First-principles data

formula  space group  case  theory  net spin on all the Hf atoms [electrons]  net spin on all the O atoms [electrons]  net spin on all the P atoms [electrons]  net spin on all the Si atoms [electrons]  net spin on all the Ti atoms [electrons]
HfSiO4  I41/amd  P on Si's site next to Ti on Hf's site, charge -3, spin 1, about C1 symmetry  DD-PBE0 on HSE06 geometries  0.02  0.22  0.01  0.02  1.73